1. amorphous In-Ga-Zn oxide (In:Ga:Zn = 1:2:1), 99 O atoms, defect-free, quenched sample 6: r2SCAN meta-GGA (remark: not checked against measurements; a learned potential made the glass) initial-state σ(ΔE_B) of O 1s across atoms 0.37 eV, most negative deviation of the initial-state oxygen 1s binding energy from its mean -0.92 eV, most positive initial-state O 1s chemical shift from the average binding energy of these oxygen atoms 1.08 eV